tetragonal CsAuBr3 perovskite (I4/mmm), (100) surface plane, thickness t = 7.6 Å; HSE06@PBE; electron affinity 4.80 eV
Li2TiN2 (P-3m1), (11-20) surface, 6.1 Å film; LDA (remark: doubtful: it includes the strain energy of another functional's geometry); surface energy 1.71 J/m²
Ca6In2O (Fm-3m), oxygen-site nitrogen, 1 in every 4 substituted; r2SCAN; lattice constant a 9.991 Å; mean distance from the doped site to its 6 nearest neighbours 2.391 Å; change in volume per atom 0.835 %
ordered ZnSe0.25Te0.75 (P-43m), selenium-site arsenic, 1 in every 4 substituted; rVV10 (remark: doubtful: it includes the strain energy of another functional's geometry); substitution energy 1.41 eV
scheelite-type CaMoO4 (I41/a), (001) surface, 8.5 Å film; WC (remark: doubtful: it includes the strain energy of another functional's geometry); surface energy 0.45 J/m²
BaCuGa2 (Cmcm); HSE06; volume 23.3 Å³ per atom
CdHg2SeTe2 (Cm), neutral selenium monovacancy, 36 atoms/cell; PBEsol; mean outward shift of the defect site's first shell of neighbours -0.292 Å; largest shift of a host atom 0.912 Å
Sr2ScRuO6 (C2/m), neutral oxygen monovacancy (5-fold site), 30-atom simulation cell, with respect to the elemental phases; r²SCAN+D3(BJ) (remark: not the ground state; doubtful: it includes the strain energy of another functional's geometry); formation energy 4.11 eV